First-principles data

Task: estimate the LDA result for the (110) surface of CuGaGe (F-43m) (10.2 Å film).
Answer: work function 4.69 eV

Task: estimate the r2SCAN result for a (1 0 1)-oriented tetragonal TaV₄Mo₅ surface (P4/mmm, tetragonal) (9.0 Å thick film).
Answer: work function 3.95 eV

Task: estimate the HSE12s+SOC result for the (100) surface of CoNiInSb (P21) (14.6 Å film).
Answer: work function 4.50 eV

Task: estimate the PBEsol result for a (101̄0)-oriented hexagonal TiPo surface (P6₃/mmc, hexagonal) (9.7 Å thick film).
Answer: work function 3.82 eV

Task: estimate the r2SCAN result for a (1 0 0)-oriented monoclinic Y₂Cu₂O₅ surface (C2/m, monoclinic) (5.7 Å thick film).
Answer: work function 4.93 eV

Task: estimate the LDA result for a (1 1 0)-oriented cubic ScPtAgZn surface (F4̄3m, cubic) (11.3 Å thick film).
Answer: work function 4.43 eV

Task: estimate the HISS result for a thin film exposing the (111) face of platinum (roughly 9 Å in thickness, outermost Pt sites occupied by Pd).
Answer: work function 5.36 eV

Q: What does LDA give for the (100) surface of ZnAl (P4/nmm) (12.7 Å film)?
A: The work function is 4.28 eV.

Q: What does r2SCAN give for a (1 0 0)-oriented orthorhombic IrAsTe surface (Pmn2₁, orthorhombic) (17.7 Å thick film)?
A: The work function is 4.93 eV.

Q: What does HSE06 give for a (112̄0)-oriented rhombohedral Zr₂AlC surface (R3̄m, rhombohedral) (6.6 Å thick film)?
A: The work function is 3.03 eV.

Task: estimate the PBEsol result for a (1 1 0)-oriented tetragonal V₃Cr surface (P4/mmm, tetragonal) (4.1 Å thick film).
Answer: work function 4.73 eV

Q: What does PBEsol give for the (100) surface of Nb2RuSi2 (P4/mbm) (6.1 Å film)?
A: The work function is 4.43 eV.

Task: estimate the HSE06 result for the (0001) surface of ZrCu3 (P63/mmc) (8.4 Å film).
Answer: work function 4.09 eV

Task: estimate the PBEsol result for a (112̄0)-oriented rhombohedral Y₂BiTe surface (R3̄m, rhombohedral) (8.7 Å thick film).
Answer: work function 3.52 eV

Q: What does r2SCAN give for a (101̄0)-oriented hexagonal Hf₂CrB₆ surface (P6/mmm, hexagonal) (4.6 Å thick film) (remark: doubtful)?
A: The work function is 4.31 eV.

Q: What does r2SCAN give for a (112̄0)-oriented hexagonal Hf₆ZrTi₂ surface (P6/mmm, hexagonal) (9.7 Å thick film)?
A: The work function is 4.28 eV.

Task: estimate the LDA result for a (1 0 0)-oriented orthorhombic YPt₂Si surface (Pnma, orthorhombic) (10.9 Å thick film).
Answer: work function 5.07 eV

Q: What does r2SCAN give for a thin film exposing the (100) face of CaScTaIr₂ (roughly 9 Å in thickness, outermost Ir sites occupied by Rh) (remark: doubtful)?
A: The work function is 3.42 eV.

Task: estimate the rev-vdW-DF2 result for a (1 1 0)-oriented orthorhombic V₂Pd₃ surface (Cmcm, orthorhombic) (8.9 Å thick film).
Answer: work function 4.24 eV

Q: What does HSE03 give for a (0 1 0)-oriented orthorhombic NbPd₂ surface (Immm, orthorhombic) (11.7 Å thick film)?
A: The work function is 4.26 eV.

Q: What does HISS give for a thin film exposing the (001) face of FeRh₂Al₈ (about 11 Å thick, orientation given in the ordered crystal's axes, with silicon in place of the outermost aluminum) (remark: doubtful)?
A: The work function is 4.47 eV.

Task: estimate the PBEsol result for a thin film exposing the (110) face of WIr₂Al (roughly 10 Å in thickness, outermost Al sites occupied by Cu).
Answer: work function 5.07 eV

Q: What does LDA give for the (100) surface of Ti6C2N (P42/mnm) (5.0 Å film)?
A: The work function is 2.84 eV.

Task: estimate the r2SCAN result for the (101) surface of Ti2VGe2 (P4/mbm) (10.8 Å film).
Answer: work function 4.07 eV

Q: What does HSE06 give for a (101̄0)-oriented hexagonal AuAg₅ surface (P6̄2m, hexagonal) (12.9 Å thick film)?
A: The work function is 4.09 eV.

Q: What does PBEsol give for the (10-10) surface of Y3CuAl3Ge2 (P-62m) (12.0 Å film)?
A: The work function is 3.08 eV.

Q: What does optB86b-vdW give for the (100) surface of YNi4Sb2 (P42/mnm) (11.1 Å film) (remark: doubtful: the cells may differ in a second way, such as a distortion that only some of them made, so their differences needn't come from the stated change)?
A: The work function is 4.16 eV.

Q: What does PBEsol give for a (1 0 0)-oriented monoclinic SrCa₂Cu₉ surface (C2/m, monoclinic) (12.6 Å thick film)?
A: The work function is 3.37 eV.

Task: estimate the vdW-DF3-opt1 result for a (1 1 0)-oriented tetragonal Hf₂TaNi surface (P4/mmm, tetragonal) (13.2 Å thick film).
Answer: work function 4.26 eV

Q: What does GAM give for a (1 0 0)-oriented tetragonal Sc₄SiTe₃ surface (I4/mmm, tetragonal) (14.2 Å thick film)?
A: The work function is 3.42 eV.

Q: What does HSE06 give for the (100) surface of ScFeC2 (P4/nmm) (9.9 Å film)?
A: The work function is 3.47 eV.

Task: estimate the HSE06 result for a thin film exposing the (101̄0) face of LaScPd₂Ga₂ (roughly 12 Å in thickness, outermost Ga sites occupied by Zn).
Answer: work function 4.11 eV